SrIr2O6 (#162) by SevenNet-0 (machine-learned potential) -> frequency of the lowest Γ-point optical mode (negative values denote imaginary frequencies) 90.99 cm-1
VMoS4 (#38) by rVV10 -> volume 18.1 Å3/atom
MgZn3O4 (P-43m), -3% uniaxial strain along [001] by rigid-ion Morse (force field) -> volume 11.7 Å3/atom
FeCo3Pd2 (#10) by r2SCAN meta-GGA -> net magnetic moment μ 1.58 μB/atom